Computed values

Compound	System	Method	Bond length r(F–Fe) at the defect centre (72-site cell, one-point Brillouin-zone sampling) [angstrom]
GaN	F_N–Fe_Ga, defect charge +2, Cs point symmetry	HSE06 at r2SCAN's lattice	2.103